crystal & space group & system & theory & mean distance from N to 3 Si neighbours (for the defect's N) [Å] & net spin moment [μB] \\
\hline
3C-silicon carbide & F$\bar{4}$3m, #216 & defect pair of a substitutional nitrogen impurity at the carbon site and a carbon vacancy, 3C structure, net charge 0, Cs-symmetric geometry & r²SCAN & 1.800 & 1 \\